Computed values

r²SCAN+rVV10 gives KSmTe2 (R-3m) a bulk elastic modulus of 31 GPa. r²SCAN gives CaGd2O4 (Pnma) a bulk elastic modulus of 97 GPa. r²SCAN predicts that CuPt<sub>4</sub>CoFe<sub>2</sub> (#99) has a bulk elastic modulus of 220 GPa. r²SCAN+rVV10 predicts that La<sub>3</sub>O<sub>3</sub>Se (#148) has a bulk elastic modulus of 87 GPa. r²SCAN+rVV10 predicts that Sc4HgS2 (Cmcm) has a bulk elastic modulus of 94 GPa. r²SCAN predicts that Bi13O20 (I23) has a bulk elastic modulus of 57 GPa. r²SCAN predicts that SnCo<sub>5</sub>Fe<sub>2</sub> (#55) has a bulk elastic modulus of 170 GPa. r²SCAN gives Mg2O(SO4) (C2/m) a bulk elastic modulus of 65 GPa. r²SCAN gives Zr<sub>2</sub>HfO (#52) a bulk elastic modulus of 146 GPa. r²SCAN+rVV10 predicts that Mg2Cd2Te3Se (Cm) has a bulk elastic modulus of 43 GPa. r²SCAN+rVV10 gives PtK<sub>2</sub>As<sub>2</sub>Se<sub>6</sub> (#147) a bulk elastic modulus of 34 GPa. r²SCAN predicts that MnCd<sub>15</sub>Si<sub>16</sub>N<sub>32</sub> (#1) has a bulk elastic modulus of 191 GPa. r²SCAN+rVV10 predicts that AuI<sub>3</sub> (#14) has a bulk elastic modulus of 15 GPa. r²SCAN predicts that Sc2CdN (P63/mmc) has a bulk elastic modulus of 99 GPa. r²SCAN predicts that Al<sub>3</sub>ZnY<sub>2</sub> (#69) has a bulk elastic modulus of 76 GPa. In the lab, GaN (Fm-3m) shows a bulk modulus of 208 GPa (NaCl type, bulk material, high-pressure phase, high-pressure X-ray diffraction). r²SCAN predicts that rock-salt GaN has a bulk elastic modulus of 244 GPa.